compound, space group, system, functional, remark, result, experiment
NbRu₂V₃, No. 123, -, DFT (r2SCAN), -, phonon-limited basal-plane resistivity at 300 K 43.47 micro-ohm cm; phonon-limited resistivity along the c axis at 300 K 55.97 micro-ohm cm; electron-phonon coupling strength λ 0.879; electronic MFP λe (T = 300 K) 3.240 nm, -
OSn₂Ti₆, No. 164, -, DFT (r2SCAN), doubtful, phonon-limited basal-plane resistivity at 300 K 219.0 micro-ohm cm; phonon-limited resistivity along the c axis at 300 K 87.60 micro-ohm cm; electron-phonon coupling strength λ 0.815; electronic MFP λe (T = 300 K) 1.411 nm, -
D019 YAl3, P63/mmc, -, DFT (r2SCAN), -, phonon-limited basal-plane resistivity at 300 K 23.20 micro-ohm cm; phonon-limited resistivity along the c axis at 300 K 9.523 micro-ohm cm; electron-phonon coupling strength λ 0.268; electronic MFP λe (T = 300 K) 12.29 nm, -
Zr3MoIn2C2, P3m1, -, DFT (r2SCAN), -, phonon-limited basal-plane resistivity at 300 K 32.49 micro-ohm cm; phonon-limited resistivity along the c axis at 300 K 187.6 micro-ohm cm; electronic MFP λe (T = 300 K) 9.500 nm, -
Hf2InC MAX phase, P63/mmc, at 8 GPa, DFT (r2SCAN), -, phonon-limited basal-plane resistivity at 300 K 8.361 micro-ohm cm; phonon-limited resistivity along the c axis at 300 K 40.47 micro-ohm cm; electron-phonon coupling strength λ 0.167; electronic MFP λe (T = 300 K) 16.91 nm, Hf2InC (P63/mmc) at ambient pressure: resistivity = 19 μΩ cm (300 K)
AuZr, No. 129, -, DFT (PBEsol), -, phonon-limited basal-plane resistivity at 300 K 12.65 micro-ohm cm; phonon-limited resistivity along the c axis at 300 K 16.99 micro-ohm cm; electron-phonon coupling strength λ 0.249; electronic MFP λe (T = 300 K) 9.788 nm, -
Al₂B₂La, No. 164, keeping the LaAl₂C₂ lattice, DFT (PBEsol), -, phonon-limited basal-plane resistivity at 300 K 16.98 micro-ohm cm; phonon-limited resistivity along the c axis at 300 K 17.77 micro-ohm cm; electron-phonon coupling strength λ 0.376; electronic MFP λe (T = 300 K) 8.641 nm, -
CdPd, No. 123, -, DFT (r2SCAN), -, phonon-limited basal-plane resistivity at 300 K 4.322 micro-ohm cm; phonon-limited resistivity along the c axis at 300 K 2.244 micro-ohm cm; electron-phonon coupling strength λ 0.140; electronic MFP λe (T = 300 K) 37.80 nm, -
fluorite-type cobalt disilicide, -, -2% strain applied along the [111] axis, DFT (PBEsol), -, phonon-limited basal-plane resistivity at 300 K 9.120 micro-ohm cm; phonon-limited resistivity along the c axis at 300 K 8.979 micro-ohm cm; electron-phonon coupling strength λ 0.383; electronic MFP λe (T = 300 K) 10.80 nm, "unstrained CoSi2 (Fm-3m): resistivity = 24 μΩ cm, resistivity = 15 μΩ cm (single crystal, 298 K, high residual resistivity from defects)"
Ni₂Si₂Zr, No. 139, -, DFT (PBEsol), -, phonon-limited basal-plane resistivity at 300 K 15.49 micro-ohm cm; phonon-limited resistivity along the c axis at 300 K 8.677 micro-ohm cm; electron-phonon coupling strength λ 0.280; electronic MFP λe (T = 300 K) 8.557 nm, -
C₆HfTi₅, No. 164, -, DFT (r2SCAN), -, phonon-limited basal-plane resistivity at 300 K 13.43 micro-ohm cm; phonon-limited resistivity along the c axis at 300 K 14.27 micro-ohm cm; electron-phonon coupling strength λ 0.215; electronic MFP λe (T = 300 K) 20.08 nm, -
AgAlNiZr, No. 187, -, DFT (r2SCAN), -, phonon-limited basal-plane resistivity at 300 K 38.37 micro-ohm cm; phonon-limited resistivity along the c axis at 300 K 117.7 micro-ohm cm; electron-phonon coupling strength λ 0.340; electronic MFP λe (T = 300 K) 5.018 nm, -